crystal	space group	functional	result
orthorhombic Ga3AuSr2	Pmm2	DFT-r2SCAN	ρλ along the worst axis 53.4 ×10⁻¹⁶ Ω m²
tetragonal AuNiY2C	P4/mmm	DFT-r2SCAN	ρλ along the worst axis 16.4 ×10⁻¹⁶ Ω m²
orthorhombic Rh2Mg5	Ibam	DFT-r2SCAN	ρλ along the worst axis 16.6 ×10⁻¹⁶ Ω m²
orthorhombic Pd2Ni	Pnma	DFT-r2SCAN	ρλ along the worst axis 13.2 ×10⁻¹⁶ Ω m²; transport spin polarization Pt 60 %